Computed values

With r²SCAN+rVV10, we obtain for interstitial N inside the layer of free-standing monolayer WSi₂N₄ a thermodynamically stable charge state with the Fermi level at mid-gap of -1 e.
Calculations on SiCl₃F* → SiCl₂F* + Cl* on the Si-terminated (101̄1) surface of hexagonal MoSi₂ with rev-vdW-DF2 yield a Si-Cl separation at the saddle point for the dissociating bond of 2.25 Å, a rigid-slab imaginary frequency at the first-order saddle point, given as a positive number of 72 1/cm, a net atomic Bader charges summed over the adsorbate in the transition state of -0.32 e and a ΔZPE‡ (forward) of -0.03 eV.
Calculations on an O atom (neighbours Ga at 1.87 Å (which has 4 O), In at 2.07 Å (5 O), In at 2.09 Å (3 O); 3.29 Å from the defect) at an O vacancy (charge +1; the missing O was bonded to 3 In; nearest metals In at 1.7 Å, In at 2.2 Å, In at 2.3 Å, In at 3.2 Å and In at 3.6 Å) in amorphous In-Ga-Zn oxide (In:Ga:Zn = 10:1:1) with DFT (r2SCAN) (remark: not checked against measurements; a learned potential made the glass; this form is never the stable one in HSE06) yield an isotropic hyperfine interaction constant of the ¹⁷O nucleus of -34.1 MHz, a ¹⁷O HFC tensor principal value of least magnitude of -24.3 MHz, a ¹⁷O hyperfine principal value (intermediate in magnitude) of -24.6 MHz and a largest-magnitude ¹⁷O A-tensor principal component of -53.4 MHz.
Calculations on Ti migration by the interstitial mechanism in ZrN (space group Fm-3m) with HSE06 on r²SCAN geometries (remark: not checked against measurements; a hybrid on so coarse a k-mesh is unreliable in a metal) yield a barrier to long-range 3D migration of 0.63 eV.